We ran r2SCAN on ZrRuSi (Pnma) and found that its ε_2 at 3 eV excluding the intraband (Drude) term is 16 and its ε_2 at 5 eV excluding the intraband (Drude) term is 11.
We ran r2SCAN+rVV10 on Ba7Bi3O2 (I4/mmm) and found that its ε_2 at 3 eV excluding the intraband (Drude) term is 9.4 and its ε_2 at 5 eV excluding the intraband (Drude) term is 6.7.
We ran r2SCAN on BaGa2Ge2 (P-3m1) and found that its ε_2 at 0.5 eV excluding the intraband (Drude) term is 8.5, its ε_2 at 0.75 eV excluding the intraband (Drude) term is 5.5, its ε_2 at 1 eV excluding the intraband (Drude) term is 12, its ε_2 at 1.25 eV excluding the intraband (Drude) term is 21, its ε_2 at 1.5 eV excluding the intraband (Drude) term is 17 and its ε_2 at 2 eV excluding the intraband (Drude) term is 12.
We ran r2SCAN on Au2Al2Sn (P63/mmc) and found that its ε_2 at 3 eV excluding the intraband (Drude) term is 15 and its ε_2 at 5 eV excluding the intraband (Drude) term is 4.9.
We ran r2SCAN+rVV10 on GeNbTe (P4/nmm) and found that its ε_2 at 3 eV excluding the intraband (Drude) term is 14 and its ε_2 at 5 eV excluding the intraband (Drude) term is 17.
When YPS (P4/nmm) is calculated with r2SCAN, the ε_2 at 0.5 eV excluding the intraband (Drude) term is 1.3, the ε_2 at 0.75 eV excluding the intraband (Drude) term is 2.5, the ε_2 at 1 eV excluding the intraband (Drude) term is 1.7, the ε_2 at 1.25 eV excluding the intraband (Drude) term is 1.2, the ε_2 at 1.5 eV excluding the intraband (Drude) term is 15 and the ε_2 at 2 eV excluding the intraband (Drude) term is 5.2.
We ran r2SCAN on HfSb (P63/mmc) and found that its ε_2 at 3 eV excluding the intraband (Drude) term is 14 and its ε_2 at 5 eV excluding the intraband (Drude) term is 9.5.
When Sr3AlSi3 (C2/m) is calculated with r2SCAN, the ε_2 at 3 eV excluding the intraband (Drude) term is 15 and the ε_2 at 5 eV excluding the intraband (Drude) term is 6.2.